We ran HSE06 on NbReSi (#189) (r²SCAN geometry) and found that its ballistic conductance per area (across the (0001) plane) is 0.550 ×10¹⁵ S/m², its ballistic conductance per area (across the (10-10) plane) is 0.272 ×10¹⁵ S/m², its ballistic conductance per area (across the (11-20) plane) is 0.271 ×10¹⁵ S/m² and its ballistic conductance per area (across the (10-11) plane) is 0.499 ×10¹⁵ S/m².
We ran HSE06 on the complex formed by a Si-on-Ga substitution and a Zn vacancy defect in IGZO (#10) (Ga and Zn ordered in rows, charge 0, spin 1/2, about C1 symmetry, nucleus: Zn with 4 O at 1.97 to 1.99 Å, 1.99 Å from the atom with the most spin) (remark: this charge is never the stable one; the isotropic part lacks core polarization) and found that its principal ⁶⁷Zn hyperfine value (smallest in size) is -14.5 MHz, its principal ⁶⁷Zn hyperfine value (middle in size) is -14.8 MHz and its principal ⁶⁷Zn hyperfine value (largest in size) is -18.0 MHz.
We ran r2SCAN+rVV10 on the reaction Ru(tmm)(CO)3 → Ru(tmm)(CO)2* + CO (Ru(tmm)(CO)3 = tricarbonyl(trimethylenemethane)ruthenium) at a full inhibitor layer of acetylacetone (enol) (bound by Hacac + OH* → C5H7O2* + H2O; 2.8 per nm²) on wurtzite CoO(0001) with 5.7 bridging OH per nm² (a model of cobalt's native oxide) (1.40 nm² cell) (remark: not checked against measurements; a higher saddle may lie on the way) and found that its transition-state energy (relative to the separated reactants) is 2.20 eV, its activation barrier (from the adsorbed state) is 2.80 eV and its shift of the transition-state energy by the inhibitor (inhibited less uninhibited surface, each at its best site) is 1.51 eV.
When an O atom (bonded to 1 In and 3 Zn; 2.98 Å from the defect) at an O vacancy (charge +2; the missing O was bonded to 4 Zn; nearest metals Zn at 1.9 Å, Zn at 2.0 Å, Zn at 2.1 Å, Zn at 2.5 Å and Zn at 2.9 Å) in amorphous In-Zn-O with In:Zn = 1:5 is calculated with LAK on r2SCAN geometries (remark: such values missed their lab check; a learned potential made the glass), the quadrupole coupling C_Q of ¹⁷O is -1.80 MHz.
When single Zr atom on defective monolayer h-BN (free-standing, single B vacancy) (at the top of the penetration barrier) is calculated with r2SCAN+rVV10, the deformation energy of the sheet is 1.74 eV.
We ran PBEsol on H_i at the pure edge dislocation, b = (1/2)⟨111⟩, in molybdenum (#229) (b = 1/2⟨111⟩, ξ ∥ ⟨112⟩, (110) glide plane, defect repeated periodically every 7.7 Å along the line) (remark: the same calculation in r2SCAN missed its lab check in other metals) and found that its binding energy to the dislocation (positive if they attract) is 0.76 eV.
We ran HSE06 on Cl_O in amorphous In-Zn oxide (In:Zn = 2:1) (EF = E_CBM, μ referenced to ½Cl₂ and ½O₂) (remark: a learned potential made the glass; not checked against measurements; some sites trap no further electrons) and found that its standard deviation over sites of the formation energy (charge +1) is 0.34 eV.
We ran r2SCAN+rVV10 on the reaction MoF6 → MoF5* + F* (dissociative adsorption) on clean α-Al₂O₃(0001) surface (surface cell area 1.37 nm²) (remark: this method missed its lab check on barriers; a barrierless path may exist; a lower path may exist; the path was followed in a higher electronic state; the saddle covers only part of the step; the saddle may be that of another motion; the surface has already gained unpaired spins) and found that its activation barrier (from the adsorbed state) is 0.88 eV.
We ran PBE0-D3(BJ) on gaseous Mo((CH3)3CN)2(N(CH3)2)2 and found that its dipole moment is 0.22 D, its HOMO energy is -5.50 eV, its calculated HOMO-LUMO gap is 5.09 eV, its zero-point energy is 1093.5 kJ/mol and its standard entropy at 298 K is 686 J/(mol K).
When EtOH adsorbed on 4H-SiC(0001), with one OH on each top Si atom (non-dissociative adsorption, θ = 1.02 nm⁻²) is calculated with rev-vdW-DF2//r2SCAN+rVV10 (remark: not checked against measurements; an idealized termination), the adsorption energy (negative if bound) is -0.53 eV.
We ran ωB97M-V//ωB97X-D3(BJ) on gas-phase OH⁺ formation via e⁻ + FSO₃H → SO₂F + OH⁺ + 2e⁻ (parent molecule: fluorosulfonic acid) (remark: not checked against measurements) and found that its thermochemical threshold energy at 0 K is 16.88 eV.
We ran ωB97M-V/SMD//B3LYP-D4 on the aqueous cleavage of the Si-F bond of Si(OH)3-F by water (3 further explicit waters, in pure water, associative path) (remark: this method missed its lab check) and found that its electronic energy of the reactant complex relative to the separated reactants is -42.4 kJ/mol, its electronic energy of the first transition state relative to the separated reactants (Si-O forms and 2 H transfers) is 7.4 kJ/mol, its electronic energy of the intermediate relative to the separated reactants (adduct) is -15.7 kJ/mol, its electronic energy of the second transition state relative to the separated reactants (Si-F breaks) is 16.9 kJ/mol and its electronic energy of the product complex relative to the separated reactants is -15.8 kJ/mol.
We ran RPBE on nickel monoaluminide (#221) ([100] tensile test at a constant confining pressure of 8 GPa, other stresses relaxed, stress and strain measured from the hydrostatically compressed state) and found that its true tensile stress (at 1% tensile strain) is 1.04 GPa, its true tensile stress (at 2.5% tensile strain) is 2.33 GPa, its true tensile stress (at 5% tensile strain) is 4.06 GPa, its true tensile stress (at 7.5% tensile strain) is 5.45 GPa, its true tensile stress (at 10% tensile strain) is 6.69 GPa and its true tensile stress (at 12.5% tensile strain) is 7.79 GPa.
When tetrakis(dimethylamido)hafnium adsorbed on a full inhibitor layer of methanesulfonic acid (bound by MeSO3H → CH3SO3* + ½ H2; 5.4 per nm²), less one molecule per cell, on clean (111) surface of copper (1.48 nm² surface unit cell) is calculated with transition-state theory on r2SCAN+rVV10 (remark: not checked against measurements; the inhibitors move aside, over an unknown barrier; the reference layer relaxed to a lower form; with estimated vibrations), the Arrhenius activation energy of molecular desorption (250 °C) is 1.17 eV, the log10 of the prefactor of molecular desorption in s⁻¹ (250 °C) is 22.3, the log10 of the rate constant of molecular desorption in s⁻¹ (150 °C) is 8.4, the log10 of the rate constant of molecular desorption in s⁻¹ (250 °C) is 11.1 and the log10 of the rate constant of molecular desorption in s⁻¹ (350 °C) is 12.8.
When the complex formed by a B vacancy defect and a N vacancy defect in c-boron nitride (most stable geometry for each charge state) is calculated with HSE06 (remark: not checked against measurements), the transition level above valence band (-1/-2) is 2.87 eV, the pressure coefficient of the transition level's height above the valence band (-1/-2) is 5 meV/GPa and the pressure coefficient of the transition level's depth below the conduction band (-1/-2) is -2 meV/GPa.
When polar orthorhombic (Pca21) ZrO2 with Mg on 3.12% of the cation sites and compensating vacancies on 1.56% of the O sites ((111) film at -3% biaxial strain, one quasi-random Zr31MgO63 cell, single domain, axis 1 the long one and 3 along the polarization as counted from fluorite) is calculated with r2SCAN (remark: not checked against measurements), the piezoelectric constant d33,f of a clamped film (along its normal) is -5.77 pm/V.
When the Si(NH₂)F₂-NHSiH₃ + H2O reaction in aqueous solution (Si–N cleavage, silicon nitride cluster model) (3 additional explicit water molecules, pure water, associative mechanism) is calculated with ωB97M-V/SMD//B3LYP-D4 (remark: this method missed its lab check), the electronic energy of the third intermediate relative to the separated reactants (adduct) is -95.3 kJ/mol, the electronic energy of the fourth transition state relative to the separated reactants (Si-O forms) is -55.9 kJ/mol, the electronic energy of the fourth intermediate relative to the separated reactants (adduct) is -68.4 kJ/mol, the electronic energy of the fifth transition state relative to the separated reactants (2 H transfers) is -35.2 kJ/mol, the electronic energy of the fifth intermediate relative to the separated reactants (adduct) is -115.1 kJ/mol and the electronic energy of the sixth transition state relative to the separated reactants (Si-N breaks) is -84.9 kJ/mol.
We ran r2SCAN+rVV10 on the reaction CH3* → CH3(g) (desorption of a radical) at a surface C atom on otherwise hydrogen-terminated diamond(111) (neighbouring C capped by H, 0.88 nm² simulation cell) (remark: not checked against measurements) and found that its desorption energy is 3.42 eV.
We ran r2SCAN+rVV10 on amorphous HfO₂ with F (rearranged, 5.0 O replaced per nm², 2 F added per O removed) (surface unit cell of 1.20 nm²) (remark: a rebuilt layer, which a real surface needn't reach; from a provisional projection; one patch of a glass that a learned potential made) and found that its mean ICOHP of the intact back bonds to F, O before the modification (surface Hf bonded to 1 F of the added atoms) is -4.25 eV and its mean ICOHP of the intact back bonds to F, O after the modification (surface Hf bonded to 1 F of the added atoms) is -4.44 eV.
We ran LAK on r2SCAN geometries on an O atom (bonded to 3 Ga at 1.87 to 1.96 Å) in amorphous In-Ga-Zn-O (In:Ga:Zn = 1:2:1) (quenched structure 1, no defects) (remark: such values missed their lab check; a learned potential made the glass) and found that its quadrupole coupling C_Q of ¹⁷O is 4.07 MHz.
We ran HSE06-D3(BJ)//r2SCAN+rVV10 on the etch step F2(g) → 2 F (near the surface, with no covalent bond to it), with none of the surface's bonds parted, where F isn't free, but shares its unpaired electron with O, 2.0 Å away (the first reaction of F2 near the Si-O back bond of (*O)SiF3; once the site has reacted with 2 HF) on alpha-cristobalite SiO₂ (101) surface bearing 4.9 F per square nanometre (surface unit cell of 1.63 nm²) (remark: r2SCAN+rVV10 missed its lab check on barriers; a spin crossing wasn't calculated; another bond may react more easily; its electronic state is in doubt) and found that its activation barrier (from the adsorbed state) is 1.24 eV, its transition-state energy (relative to the separated reactants) is 1.21 eV, its reverse barrier is 0.15 eV and its overall barrier (largest rise from any state to a later one) is 1.24 eV.
When the gas-phase dissociative ionization e⁻ + AlH2(NMe3) → AlH(NMe3)⁺ + H + 2 e⁻ is calculated with ωB97M-V//ωB97X-D3(BJ) (remark: not checked against measurements), the thermochemical threshold energy at 0 K is 8.66 eV.
We ran RPBE//r2SCAN+rVV10 on the reaction GeH3* → GeH* + H2(g) (elimination from an adsorbed fragment; the group's H leaves with one of its own H atoms) at the two atoms of one dimer (Ge-GeH3 and Ge-H) on otherwise H-covered Ge(001)-2×1 (2.56 nm² cell) (remark: not checked against measurements; a higher saddle may lie on the way; the surface rearranged as it relaxed) and found that its activation barrier is 1.66 eV and its reverse barrier (from the adsorbed products) is 0.46 eV.
When N on O's site next to a vacancy of O in β-Ga2O3 (C2/m) (charge +2, spin 1/2, on the O site with 4 Ga at a mean 2.01 Å and the O site with 3 Ga at a mean 1.87 Å, about C1 symmetry) is calculated with r2SCAN on HSE06 geometries, the net spin on all the Ga atoms is -0.01 electrons, the net spin on all the N atoms is 0.86 electrons and the net spin on all the O atoms is 0.15 electrons.
We ran r2SCAN+rVV10 on Ru_4 cluster on β-Si₃N₄(101̄0) with 4.5 NH₂ and 4.5 NH groups per nm² (most favorable stacked or standing-up configuration) (remark: may include a change of the surface itself) and found that its shortest Ru-Ru distance within the cluster is 2.22 Å, its shortest distance to a surface N atom is 2.17 Å, its net Bader charge on the cluster is -0.11 e, its net Hirshfeld spin moment on the cluster is 0.2 μB and its adhesion energy against the free cluster frozen in this shape (positive if bound) is 3.95 eV.
When an isolated pair of neutral P and Kr atoms (lowest electronic state found) is calculated with scalar-relativistic r2SCAN, the highest occupied orbital energy (0.5 Å apart) is -2.47 eV, the highest occupied orbital energy (0.6 Å apart) is -3.68 eV, the highest occupied orbital energy (0.7 Å apart) is -3.53 eV, the highest occupied orbital energy (0.8 Å apart) is -3.57 eV, the highest occupied orbital energy (0.9 Å apart) is -2.63 eV and the highest occupied orbital energy (1 Å apart) is -2.90 eV.
We ran ωB97M-V//ωB97X-D3(BJ) on the gas-phase dissociation BF3(SMe2)⁺ (in loosely held pieces) → BF2(SMe2) + F⁺ (remark: not checked against measurements) and found that its dissociation energy at 0 K is 15.88 eV.
When molybdenum pentachloride (#2) is calculated with RPBE//rev-vdW-DF2 (remark: not checked against measurements; has imaginary modes; open d shells are described poorly without a U), the harmonic free energy of formation at 200 °C (from solid Mo and Cl2 gas at 1 bar) is -0.419 eV/atom, the harmonic free energy of formation at 300 °C (from solid Mo and Cl2 gas at 1 bar) is -0.357 eV/atom and the harmonic free energy of formation at 400 °C (from solid Mo and Cl2 gas at 1 bar) is -0.297 eV/atom.
We ran LDA on Sr-doped tetragonal ZrO₂ (P42/nmc, 6.25% cation substitution, 3.12% of O sites vacant for charge compensation) with dopants sequentially filling adjacent cation planes perpendicular to the b axis of the polar phase (Zr₃₀Sr₂O₆₂ supercell, zero stress) (remark: the same calculation in r2SCAN+rVV10 missed its lab check) and found that its energy relative to the polar Pca21 phase is -38.0 meV per formula unit.
We ran HSE06-D3(BJ)//r2SCAN+rVV10 on the etch step F2(g) → F (on a further Si and a further Si) + F (on its neighbour Si), with the surface's Si-Si parted (the first reaction of F2 near the Ge-Si dimer bond of (*Si)2(*SiF)GeF; Ge in place of the reacting Si atom) on Si(100)-(2×1), with one F on each dimer atom (1.18 nm² cell) (remark: not checked against measurements) and found that its adsorption energy before reaction (negative if bound) is 0.02 eV and its reaction energy (from the separated reactants to the product) is -5.61 eV.
We ran PBEsol ΔSCF on r2SCAN+rVV10 geometries on a C atom (bonded to H, 2 C and Hf; one of 5 alike) of intact adsorbed HfCp(NMe2)3 on pristine iridium (111) substrate (0.98 nm⁻² coverage) (remark: its lab check passed, but had no case like this; the hole is probably overscreened in this small cell; a charge-transfer final state, so the main line may lie higher) and found that its core-level C 1s binding energy (from the Fermi level, calibrated to one measured line) is 285.06 eV.
When an O vacancy with added F near the interface of amorphous SiO2 on amorphous InGaZnO4 (model 2) (5.7 Å into the amorphous SiO2 from interface 2) is calculated with HSE06 (remark: one site in one model; shallow levels aren't counted), the stable charge across the gap of amorphous InGaZnO4 is 1 e.